* GaCo2Y (space group R-3m): DFT (r2SCAN) wavelength (dip in reflectance) 700 nm, reflectance (dip in reflectance) 54 %
* AgCuTi (space group P4/nmm): DFT (r2SCAN) reflectance (450 nm) 56 %, reflectance (550 nm) 69 %, reflectance (633 nm) 69 %, reflectance (650 nm) 69 %
* MnSb2F12 (space group P-1): r²SCAN+U+rVV10 hole mass (along b) 9.5 m_e
* Co3P4O16 (space group P2_1/c): r²SCAN+U volume 13 Å³/atom
* CoK2O2 (space group P2_1/c): r²SCAN+U mean Bader basin volume (K) 20.6 Å³, mean Bader basin volume (Co) 17.8 Å³, mean Bader basin volume (O) 18.2 Å³
* Al2Ru3Ti (space group P4/mmm), 99Ru nuclear gamma resonance (NGR) spectrum: DFT (r2SCAN) mean isomer shift against Ru metal -0.26 mm/s
* VTaP (space group P-62m): DFT (r2SCAN) mean Bader charge (Ta) 1.00 e, mean Bader charge (V) 0.77 e, mean Bader charge (P) -1.78 e
* Y2Ni4ZnSi3 (space group P-4m2): DFT (r2SCAN) energy of formation -0.8 eV/atom
* Ga3Te3I (space group Pnma): r²SCAN+rVV10 field gradient Vzz (I) 59.0 ×10²¹ V/m², field gradient's asymmetry (I) 0.19, quadrupole coupling size (I) 982 MHz, highest NQR line (I) 293 MHz
* OsNaCsO4 (space group I-4): DFT (r2SCAN) mean Bader charge (Cs) 0.88 e, mean Bader charge (Na) 0.90 e, mean Bader charge (Os) 2.22 e, mean Bader charge (O) -1.00 e
* Cr3Ba5O13 (space group P2_1): r²SCAN+U electron density of states mass 16 m_e, effective density of conduction states at 300 K 1.6e+21 per cm³, distance to the next conduction band of its spin 0.00 eV, distance to the conduction bottom of the other spin 0.09 eV, hole mass 43 m_e, hole density of states mass 10 m_e
* Zn2VO4 (space group C2/m): r²SCAN+U electron density of states mass 6.3 m_e, effective density of conduction states at 300 K 4e+20 per cm³, distance to the next conduction band of its spin 0.07 eV, distance to the conduction bottom of the other spin 0.80 eV, hole mass 2.3 m_e, hole density of states mass 4.1 m_e